Simulation summary

Task: estimate the r2SCAN ΔSCF on r2SCAN+rVV10 geometries result for a surface Si atom (bonded to 4 Si; 2.9 Å below the surface's top heavy atom; one of 8 alike) of Si(100)-2×1 surface saturated with H–Si–Si–NH2 dimers, all oriented the same way within a row.
Answer: Si 2p3/2 core ionization energy (vacuum-level reference, calibrated using one measured peak) 103.11 eV, Si 2p3/2 chemical shift referenced to the substrate's own Si 2p3/2 line -0.14 eV, Si 2p3/2 CLS in the initial-state approximation, relative to the substrate peak -0.20 eV and Si 2p3/2 core-level shift from the substrate line (final-state part only) 0.06 eV

Task: estimate the HSE06 ΔSCF on r2SCAN+rVV10 geometries result for a surface Si atom (bonded to 3 O, and to Cl of the adsorbate; 3.4 Å below the adsorbate-free surface's top heavy atom) beside reacted BCl3 (split into BCl2 (on O) and Cl (on Si)) on amorphous SiO2 with 4.1 F per nm² (coverage 0.69 per nm²) (remark: its lab check passed, but had no case like this; one small patch, and a learned potential made the glass; the surface is metastable, as it has a lower form; other products may be lower).
Answer: Si 2p3/2 XPS peak position on a binding-energy scale zeroed at the adsorbate-free surface's vacuum level and calibrated with one measured line 109.47 eV and Si 2p3/2 chemical shift referenced to the substrate's own Si 2p3/2 line -0.10 eV

Task: estimate the PBEsol ΔSCF on r2SCAN+rVV10 geometries result for a surface Si atom (bonded to 3 Co and 3 Si, and to Se of the adsorbate; level with the adsorbate-free surface's top heavy atom) beside reacted H2Se (split into HSe (on Co and Si) and H (on Co)) on CoSi2(111) (bare, Si-Co-Si termination) (surface coverage 0.91 nm⁻²) (remark: its lab check passed, but had no case like this; other products may be lower).
Answer: Si 2p3/2 core-level binding energy relative to EF (calibrated against one experimental peak) 99.53 eV and Si 2p3/2 chemical shift referenced to the substrate's own Si 2p3/2 line -0.05 eV

Task: estimate the RPBE ΔSCF on r2SCAN+rVV10 geometries result for a surface Si atom (bonded to 4 Ni and Si, and to O of the adsorbate; 0.2 Å above the adsorbate-free surface's top heavy atom) beside intact adsorbed N2O on pristine NiSi(010) in the Pnma setting with b as the smallest lattice parameter (surface coverage 0.89 nm⁻²) (remark: its lab check passed, but had no case like this; the thin slab distorts; the surface is metastable, as it has a lower form; at best metastable, as a reacted form is lower; a bond of the surface opens).
Answer: Si 2p3/2 core-level binding energy relative to EF (calibrated against one experimental peak) 99.84 eV and Si 2p3/2 chemical shift referenced to the substrate's own Si 2p3/2 line 0.16 eV

Q: What does r2SCAN ΔSCF on r2SCAN+rVV10 geometries give for a surface Si atom (bonded to 2 Si and 3 Ti, and to 2 Si of the adsorbate; 0.1 Å below the adsorbate-free surface's top heavy atom) beside reacted Si2Cl6 (split into Cl2Si2 (on Si and Ti), 3 × Cl (on Ti) and Cl (on Si and Ti)) on clean (001)-oriented C54 TiSi2 surface (surface coverage 0.64 nm⁻²) (remark: its lab check passed, but had no case like this; the thin slab distorts; the surface is metastable, as it has a lower form; other products may be lower)?
A: The Si 2p3/2 core-level binding energy relative to EF (calibrated against one experimental peak) is 99.37 eV, the Si 2p3/2 chemical shift referenced to the substrate's own Si 2p3/2 line is 0.40 eV, the Si 2p3/2 CLS in the initial-state approximation, relative to the substrate peak is 0.36 eV and the Si 2p3/2 core-level shift from the substrate line (final-state part only) is 0.04 eV.

Q: What does r2SCAN ΔSCF on r2SCAN+rVV10 geometries give for a Si atom (in Cl2HSi; bonded to H and 2 Cl, and to Ge of the surface) of reacted SiHCl3 (split into Cl2HSi (on Ge) and Cl (on Si)) on pristine Si0.5Ge0.5(100) with buckled dimers in a p(2×2) arrangement (surface coverage 0.82 nm⁻²) (remark: its lab check passed, but had no case like this; one random arrangement of the alloy; other products may be lower)?
A: The Si 2p3/2 XPS peak position on a binding-energy scale zeroed at the adsorbate-free surface's vacuum level and calibrated with one measured line is 106.71 eV, the Si 2p3/2 chemical shift referenced to the substrate's own Si 2p3/2 line is 2.50 eV, the Si 2p3/2 CLS in the initial-state approximation, relative to the substrate peak is 1.50 eV and the Si 2p3/2 core-level shift from the substrate line (final-state part only) is 1.00 eV.

Q: What does r2SCAN ΔSCF on r2SCAN+rVV10 geometries give for a Si atom (in Cl3Si; bonded to 3 Cl, and to N of the surface) of the adsorbed product of the step N-H* + SiCl4 → N-SiCl3* + HCl on β-Si3N4(0001) with 6.0 NH2 and 6.0 NH per nm² (coverage 0.67 per nm²) (remark: its lab check passed, but had no case like this; the product may have lower forms)?
A: The Si 2p3/2 XPS peak position on a binding-energy scale zeroed at the adsorbate-free surface's vacuum level and calibrated with one measured line is 107.38 eV, the Si 2p3/2 chemical shift referenced to the substrate's own Si 2p3/2 line is 2.71 eV, the Si 2p3/2 CLS in the initial-state approximation, relative to the substrate peak is 2.45 eV and the Si 2p3/2 core-level shift from the substrate line (final-state part only) is 0.26 eV.

Task: estimate the HSE06 ΔSCF on r2SCAN+rVV10 geometries result for a Si atom (bonded to 4 F, and to 2 O of the surface) of intact adsorbed SiF4 on OH-terminated amorphous HfO2 (6.7 OH nm⁻²) (surface coverage 0.84 nm⁻²) (remark: its lab check passed, but had no case like this; one small patch, and a learned potential made the glass).
Answer: Si 2p3/2 XPS peak position on a binding-energy scale zeroed at the adsorbate-free surface's vacuum level and calibrated with one measured line 108.07 eV

Q: What does PBEsol ΔSCF on r2SCAN+rVV10 geometries give for a Si atom (bonded to O and 3 C) of intact adsorbed SiMe3(OMe) on clean NiAl(110) (surface coverage 1.08 nm⁻²) (remark: its lab check passed, but had no case like this; the hole is probably overscreened in this small cell)?
A: The Si 2p3/2 core-level binding energy relative to EF (calibrated against one experimental peak) is 101.68 eV.

Task: estimate the PBEsol ΔSCF on r2SCAN+rVV10 geometries result for a Si atom (bonded to H, and to 3 Mo of the surface) of intact adsorbed Si2H6 on bare Mo(110) slab (surface coverage 0.89 nm⁻²) (remark: its lab check passed, but had no case like this; partly dissociated, with a bond stretched by over 18%; at best metastable, as a reacted form is lower).
Answer: Si 2p3/2 core-level binding energy relative to EF (calibrated against one experimental peak) 99.95 eV